Simulation summary

| Compound | Space group | Functional | Remark | ω$_{max}$(Γ) [1/cm] |
|---|---|---|---|---|
| LaCuSi | P6$_3$/mmc | hybrid DFT (HSE06) | without LO-TO splitting | 275 |
| In$_2$HfCl$_2$Br$_4$ | C2/m | DFT (r2SCAN) | without LO-TO splitting | 299 |